* ordered MgS0.2Se0.8 (Immm), (010) slab, 10.8 Å film: HLE17 EA 3.77 eV
* K2NaRhF6 (Fm-3m), (110) surface, 8.9 Å film: DFT-PBEsol EA 3.48 eV
* Tl4ZrTe4 (C2/m), (110) surface, 16.2 Å film: DFT-PBEsol EA 3.94 eV
* PdNiF6 (R-3), (10-10) slab, 5.7 Å film: DFT-PBEsol EA 7.76 eV